Computed values

Within r²SCAN, α-OSn is found to have a density ρ of 6.25 g/cc and a cohesive energy of 4.41 eV atom⁻¹. When it is measured, the density is 6.446 g/cm³ (tetragonal) and the cohesive energy is 4.338 eV per atom (enthalpy of atomisation at 298.15 K).

Within the learned potential PET-MAD, at its own relaxed structure and not DFT's, BaMo2O6 (P-1) is found to have an equilibrium volume predicted by a machine-learned interatomic potential of 17.38 Å3/atom, a formation energy from a machine learning potential at its own optimized geometries of -2.410 eV atom⁻¹ and a MLIP energy above competing phases (MLIP-relaxed structures) of 138 meV/atom.

tetragonal Al3CdSb5 (I4_1/a) was studied in r2SCAN+rVV10, where its density ρ equals 4.72 g/cc, its formation energy with respect to competing phases equals 30 meV/atom and its cohesive energy equals 3.10 eV atom⁻¹.

Within r2SCAN+rVV10, hexagonal CuGeY (P6_3/mmc) is found to have a bulk modulus of 99 GPa.

Within r2SCAN+rVV10, VMoS4F (C2/m) is found to have a formation energy per atom of -1.28 eV atom⁻¹.

Within r2SCAN+rVV10, ZrSeF2 (P-1) is found to have a V/N of 17.2 Å3/atom.

orthorhombic Co2Ni4Si3 (Pnma) was studied in r²SCAN, where its maximum local magnetic moment equals 1.17 Bohr magnetons, its magnetic polarization J equals 0.00 T, its magnitude of the spin polarization at the Fermi level equals 0.00 % and its FM stabilisation energy against the most favourable competing order equals -14 meV per magnetic atom.

Within r²SCAN, orthorhombic AsGe2La2N5 (P2_12_12_1) (ISPIN = 1) is found to have a formation energy per atom of -0.71 eV atom⁻¹.

rhombohedral Mo2O3 (R-3c) was studied in HSE06, where its calculated Eg^dir equals 0.39 eV and its density ρ equals 7.42 g/cc.

Within PBEsol+DMFT at 600 K with a fixed double counting, paramagnetic, Fe8Sn (R-3) (double counting: fixed, bands: pbesol, kelvin: 600) is found to have a DMFT gap in the paramagnetic phase of 0.0 eV, a largest persistent on-site moment along one axis in the paramagnetic DMFT solution of 1.97 Bohr magnetons and a largest DMFT instantaneous on-site magnetic moment (z component) of 2.43 Bohr magnetons.

Within r2SCAN+rVV10, rhombohedral Mn2S3V (R-3m) is found to have a magnetic moment per atom of 0.00 Bohr magnetons per atom.

Within r²SCAN, monoclinic CoNi2S6 (P2_1/c) is found to have a formation energy per atom of -0.43 eV atom⁻¹.